Calculated properties

reaction Ru(CH2CHCHCH2)(PhEt)* → Ru(CH2CHCHCH2)* + PhEt* on Ru(0001) precovered with 0.6 PhEt per nm², 1.59 nm² cell, PhEt: ethylbenzene by r2SCAN+rVV10//rev-vdW-DF2 (remark: the same calculation in rev-vdW-DF2 missed its lab check on clean surfaces' barriers; a bond is so stretched that an adsorbate may be little more than its pieces; the top lies below the separated reactants or products) → barrier height from the adsorbed reactant to the transition state -0.08 eV